Simulation summary

amorphous SiO<sub>2</sub> with 4.1×10¹⁴ OH/cm², reaction OH* + Hacac → acac* + H2O (Hacac = acetylacetone (enol)), 1.45 nm² cell by ωB97M-V//r²SCAN+rVV10 (remark: not checked against measurements; one patch of a glass that a learned potential made; the slab has a lower form) -> reaction energy from the separated reactants to the adsorbed products -0.16 eV, E(separated products) − E(separated reactants) 0.33 eV, energy required to desorb the gaseous product 0.49 eV